Simulation summary

DFT-r2SCAN gives HfCoH₃ [Cmcm] a largest atomic moment of 1.06 μB, a magnetisation of 0.00 T, a size of the spin polarisation at Fermi level of 0.0 % and a lead of parallel spins over the best other order of -52 meV per magnetic atom. DFT-r2SCAN gives Ti₃PtO [I4/mcm] a largest atomic moment of 0.28 μB, a magnetisation of 0.18 T, a size of the spin polarisation at Fermi level of 37 % and a lead of parallel spins over the best other order of 6 meV per magnetic atom. r2SCAN+rVV10 gives KCrBr3 [P-1] a largest atomic moment of 3.53 μB, a magnetisation of 0.00 T and a lead of parallel spins over the best other order of -6.3 meV per magnetic atom. DFT-r2SCAN predicts that CsCu(ClO₄)Cl₂ [Cmcm] has a largest atomic moment of 0.58 μB, a magnetisation of 0.00 T and a lead of parallel spins over the best other order of -9 meV per magnetic atom. r2SCAN+U gives Tl₂MnPdF₆ [P4/mmm] a largest atomic moment of 4.17 μB and a lead of parallel spins over the best other order of -206 meV per magnetic atom. r2SCAN+U predicts that Rb₂Mn₂HCl₅ [P4/mmm] has a largest atomic moment of 3.88 μB, a magnetisation of 0.00 T and a lead of parallel spins over the best other order of -31 meV per magnetic atom. DFT-r2SCAN gives full-Heusler GdPd₂Bi a largest atomic moment of 7.07 μB, a magnetisation of 0.00 T, a size of the spin polarisation at Fermi level of 0.0 % and a lead of parallel spins over the best other order of -4 meV per magnetic atom. r2SCAN+U predicts that Ra₃NiO₅ [I4/mcm] has a largest atomic moment of 1.92 μB, a magnetisation of 0.28 T, a size of the spin polarisation at Fermi level of 100 % and a lead of parallel spins over the best other order of 19 meV per magnetic atom.